First-principles data

Calculations on interstitial H next to interstitial O in diamond cubic Si (Fd-3m) (charge -1, Cs symmetry) with RPBE at r²SCAN's lattice yield a length of the H–Si bond at the defect center in a supercell of 64 lattice sites with single-k-point sampling of 1.655 Å and a minimum O-Si bond distance at the defect in the 64-site cell with one k-point of 1.623 Å.